Computed values

Task: estimate the rev-vdW-DF2//r²SCAN+rVV10 result for the reaction O-SiHCl2* + H → O-SiCl2* + H2 (hydrogen abstraction by a radical; following O-H* + SiHCl3 → O-SiHCl2* + HCl; the grafted Si is bonded to one O of the surface) on low-cristobalite SiO2(101) carrying 4.9 single (Q³) SiOH groups per 100 Å² (1.63 nm² cell) (remark: not checked against measurements).
Answer: E_act (adsorbed reactants → TS) -0.01 eV, TS energy relative to isolated reactants -0.03 eV, reverse activation barrier Ea,r with respect to the adsorbed products 0.79 eV and largest energy rise from any state to any later state along the reaction coordinate, including product desorption 0.08 eV